{"compound": "perovskite BaTiO3 with 2 substitutional In_Ti and 1 V_O in 8 formula units", "system": "lowest-energy configuration found, zero stress, space group P1, pseudocubic axes with a ≤ b ≤ c", "method": "PBEsol on r2SCAN+rVV10 geometries", "remark": "not checked against measurements", "mean Born effective charge of Ti along a [e]": 5.69, "mean Born effective charge of Ti along b [e]": 5.70, "mean Born effective charge of Ti along c [e]": 5.03, "mean Born effective charge of O along a [e]": -2.79, "mean Born effective charge of O along b [e]": -2.79, "mean Born effective charge of O along c [e]": -2.67}
{"compound": "Ruddlesden-Popper phase Sr4Ti3O10 with 1 Ba substituted for Sr in a cell of 2 formula units", "system": "stress-free, space group Amm2, the ideal Ruddlesden-Popper cell's axes a ≤ b", "method": "PBEsol on r2SCAN+rVV10 geometries", "remark": "not checked against measurements", "mean Born effective charge of Ti along a [e]": 7.14, "mean Born effective charge of Ti along b [e]": 7.14, "mean Born effective charge of Ti along c [e]": 6.17, "mean Born effective charge of O along a [e]": -3.14, "mean Born effective charge of O along b [e]": -3.14, "mean Born effective charge of O along c [e]": -2.93}
{"compound": "perovskite SrTiO3 with 4 Ca for Sr in 8 formula units", "system": "one quasi-random cell, (111) film at -2% biaxial strain, space group P1, pseudocubic axes a ≤ b ≤ c", "method": "PBEsol on r2SCAN+rVV10 geometries", "remark": "not checked against measurements", "mean Born effective charge of Ti along a [e]": 7.03, "mean Born effective charge of Ti along b [e]": 7.10, "mean Born effective charge of Ti along c [e]": 7.22, "mean Born effective charge of O along a [e]": -3.17, "mean Born effective charge of O along b [e]": -3.20, "mean Born effective charge of O along c [e]": -3.26}